Simulation summary

hexagonal TaNiGa in P6̄m2, No. 187 by HSE06 hybrid DFT (remark: doubtful: it includes the strain energy of another functional's geometry) => energy of formation -0.32 eV per atom
tetragonal Zr₂PdAl₂ in P4/mbm, No. 127 by PET-OMat-S (machine-learned potential) => energy of formation -0.63 eV per atom